Calculated properties

AgI2Br in Cmcm
functional: vdW-DF3-opt2
V/N: 34 Å³/atom

Br1 F5 Ge1 in C2/c
functional: r²SCAN+rVV10
electric field gradient Vzz at the Br site: 177.89 10²¹ V/m²
ηQ(Br): 0.01
nuclear quadrupole resonance frequency of ⁷⁹Br: 663.92 MHz
⁷⁹Br quadrupolar coupling constant CQ: 1327.8 MHz

F3 K1 Mo1 O3 Rb2 in R3, wavelength: 1064
functional: at 1064 nm, r²SCAN carried to HSE06's gap by Miller's rule
effective nonlinear coefficient d_eff at 1064 nm in the optimum phase-matching direction: 0.32 pm/V
nonlinear optical figure of merit d²/n³ for phase matching at 1064 nm: 0.028 pm²/V²
powder SHG coefficient at 1064 nm: 0.86 pm/V
maximum SHG coefficient d for parallel pump and harmonic polarizations at 1064 nm: 1.49 pm/V

Al1 Ca2 Rh1 in R3m
functional: r2SCAN
E_form: -0.5 eV atom⁻¹